First-principles data

r²SCAN with HSE06 band edges predicts that a NbIr₃ contact to CdSe (0001̄) (remark: this method failed its lab check) has a Φ_Bn of 0.38 eV and a Φ_Bp of 1.03 eV. r²SCAN with HSE06 band edges gives Eu on InP(110) (remark: this method failed a lab check: a barrier's change between two contacts on one III–V crystal; this method failed a lab check: a barrier's change between two nitrides or other such compounds on Si or Ge) a Φ_Bn of 0.31 eV and a Φ_Bp of 1.03 eV. r²SCAN+rVV10 with HSE06 band edges gives TaN (101̄0) (P6̄m2) on top of SrTiO₃ (100) (remark: this method failed a lab check: a barrier's change between two metals on one substrate) a Φ_Bn of 0.19 eV and a Φ_Bp of 3.15 eV. In experiments on WN on GaAs, the Schottky barrier for electrons is 0.84 eV (n-type). r²SCAN with HSE06 band edges predicts that a WN contact to GaAs (100) (remark: this method failed its lab check) has a Φ_Bn of 0.38 eV and a Φ_Bp of 0.85 eV.